aqueous-phase attack of the HF2⁻ ion that cleaves the Si–N bond of Si(NHSiH3)2(OH)-NHSiH3 (a cluster representing silicon nitride), with 3 extra explicit water molecules and 1 M etchant, via an associative route other than the lowest route identified; ωB97M-V/C-PCM//B3LYP-D4 (remark: this method missed its lab check; ωB97M-V's Si-N barriers are far below those from measured etch rates); Gibbs energy barrier at 25 °C (largest rise from the reactants or any minimum reached first) 75.3 kJ/mol
Mo [Im-3m, No. 229], Mo-site Ga at the energy barrier top for 1/2[1-11] shear on (110); PBEsol on r2SCAN geometries (remark: not checked against measurements); segregation energy (on the site nearest the fault plane, negative if bound) -0.555 eV
CH3NCH adsorbed on CoSi(100) exposing both Co and Si atoms; rev-vdW-DF2; net Bader charge on the adsorbate -0.62 e; work function change on adsorption (one adsorbate per 1.17 nm²) -0.63 eV; highest harmonic wavenumber of the adsorbate 3016 cm-1
free pair of neutral chromium atoms, lowest electronic state found, relative to the separated-atom limit; scalar-relativistic MP2 (remark: not checked against measurements; less sure, as one determinant describes the pair poorly; far from CCSD(T), as second order isn't enough); interaction energy (1.2 Å apart) 1.427 eV; interaction energy (1.3 Å apart) -8.854 eV; interaction energy (1.4 Å apart) -15.53 eV
an isolated pair of neutral P and Rb atoms, lowest electronic state found, spin-unrestricted; scalar-relativistic r2SCAN; net number of unpaired spins (0.5 Å apart) 4; net number of unpaired spins (0.6 Å apart) 4; net number of unpaired spins (0.7 Å apart) 4; net number of unpaired spins (0.8 Å apart) 4; net number of unpaired spins (0.9 Å apart) 0.00; net number of unpaired spins (1 Å apart) 0.00
amorphous HfO2 film surface with an areal OH density of 6.7/nm², HfCl4 adsorbed on a full inhibitor layer of HCOOH (bound by HCOOH + OH* → CHO2* + H2O; 6.7 per nm²), less one molecule per cell,, supercell area 1.19 nm², p_gas = 10 Pa; transition-state theory on ωB97M-V//r2SCAN+rVV10 (remark: not checked against measurements; one patch of a glass that a learned potential made; with estimated vibrations); log10 of the equilibrium fractional coverage by the intact molecule, ignoring reactions (250 °C) -1.0
clean Ge(100)-p(2×2) surface with asymmetric dimers, Hf atom (in C9H24HfN3; bonded to 3 N, and to 2 Ge of the surface) of the adsorbed product of the step Hf(NEtMe)4 → Hf(NEtMe)3* + NEtMe*, adsorbed at a surface density of 0.78 × 10¹⁴ per cm²; HSE06 ΔSCF on r2SCAN+rVV10 geometries (remark: not checked against measurements; the product may have lower forms; less sure, as electrons probably drifted into a level that the hole pulls down; less sure for a transition metal in a compound); core-level Hf 4f7/2 binding-energy shift (relative to Hf bonded to 4 N in gaseous Hf(NEtMe)4) 0.58 eV
initially bare diamond(100), with symmetric dimers (2×1), after adsorbing 23.7 O per nm², 1.01 nm² cell; r2SCAN+rVV10 (remark: a rebuilt layer, which a real surface needn't reach; r2SCAN+rVV10's magnetism here may be an artefact); number of broken back bonds in the cell 20
a-InGaZnO (In:Ga:Zn = 1:1:2), O atom (neighbours Zn at 2.00 Å (which has 4 O), In at 2.17 Å (5 O), In at 2.27 Å (5 O), In at 2.28 Å (5 O); 2.82 Å from the defect) at an O vacancy (charge +2; the missing O was bonded to 1 In, 1 Ga and 2 Zn; nearest metals Zn at 1.8 Å, In at 2.3 Å, Zn at 2.5 Å, Zn at 3.0 Å and Ga at 3.1 Å); LAK ΔSCF on r2SCAN geometries (remark: not checked against measurements; a learned potential made the glass; includes a lasting rearrangement of the glass; without the cell's charged background, about 0.2 eV higher per unit of positive charge); core-level O 1s binding-energy shift (relative to its element's mean in the defect-free film) -0.39 eV
AlMe2Cl adsorbed on bare β-Si3N4(0001), not dissociated, surface concentration 0.67E14 cm-2; rev-vdW-DF2//r2SCAN+rVV10 (remark: not checked against measurements; the surface is metastable, as it has a lower form; at best metastable, as a reacted form is lower in r2SCAN+rVV10); adsorption energy (against half a free [AlMe2Cl]2 molecule) -3.13 eV
single water molecule incorporated molecularly or as two hydroxyl groups in amorphous indium gallium zinc oxide (In:Ga:Zn = 1:2:1), at a site beside a void where it rests at charge 0 as two hydroxyls, with O bonded to In at 2.12 Å, In at 2.13 Å, and O bonded to Ga at 1.92 Å, Ga at 1.99 Å; HISS (remark: a learned potential made the glass; not checked against measurements, and a related check on crystals missed; one site in one model; includes a lasting rearrangement of the glass); energy as two hydroxyls less that as the whole molecule -0.67 eV
reaction SiH2Cl2* → SiH2Cl* + Cl* on Si-terminated C54-TiSi2(111) precovered with 10.3 Cl per nm², 1.36 nm² surface supercell; harmonic transition-state theory on RPBE//rev-vdW-DF2 (remark: the surface itself rearranges; the layer rearranges into a lower form than its reference; an adsorbed state may be short-lived; the layer has a lower arrangement that the search missed; counts from the reactant's rearranged layer; may include a further rebuilding of the surface; only an estimate, as no saddle converged; the reactant is unbound in this method, so this means little); log10 of the forward rate constant in s⁻¹ (200 °C) -32.8; log10 of the forward rate constant in s⁻¹ (300 °C) -25.2; log10 of the forward rate constant in s⁻¹ (400 °C) -19.9
4H-SiC, point defect Mo_C, 4H crystal, +2 charged defect, Mo relaxes away from the C h-site, interstitial-like with an adjacent vacancy; DFT-r2SCAN; on-site force constant of Mo (softest direction) 21.0 eV/Å²; on-site force constant of Mo (intermediate direction) 38.3 eV/Å²; on-site force constant of Mo (stiffest direction) 38.9 eV/Å²
the gas-phase silylation MoO2Br2 + SiH2Cl2 → MoO2(SiHCl2)Br + HBr; transition-state theory with Eckart tunneling on ωB97M-V//ωB97X-D3(BJ) (remark: not checked against measurements); log10 of the rate constant in cm³ molecule⁻¹ s⁻¹ (100 °C, high-pressure limit) -38.1; log10 of the rate constant in cm³ molecule⁻¹ s⁻¹ (200 °C, high-pressure limit) -33.1; log10 of the rate constant in cm³ molecule⁻¹ s⁻¹ (300 °C, high-pressure limit) -29.8; log10 of the rate constant in cm³ molecule⁻¹ s⁻¹ (400 °C, high-pressure limit) -27.5
amorphous InGaZnO4 with a low mass density of 5.53 g cm⁻³, In atom (bonded to 5 O; to 4 O without the defect; 3.14 Å from the defect) at interstitial H (charge -1; as a hydroxyl; nearest metals In at 2.5 Å, Ga at 2.5 Å, Ga at 2.6 Å, Zn at 2.6 Å and In at 3.1 Å); DFT-r2SCAN (remark: not checked against measurements; a learned potential made the glass; metals trap two of the electrons, and in HSE06 such forms are almost never as stable as charge +1; includes a lasting rearrangement of the glass; without the cell's charged background, about 0.2 eV higher per unit of positive charge; with the core hole its sign may differ); initial-state In 1s binding-energy shift (relative to its element's mean in the defect-free film) 0.16 eV; initial-state In 1s binding-energy shift (relative to the same atom without the defect) -0.20 eV
gaseous MoOCl(OtBu), name: (tert-butoxo)chlorooxomolybdenum; r2SCAN-D4//ωB97X-D3(BJ) (remark: not checked against measurements); vertical ionization energy 8.00 eV; adiabatic ionization energy 7.61 eV; vertical electron affinity 1.17 eV; adiabatic electron affinity 1.35 eV; anion vertical detachment energy 1.48 eV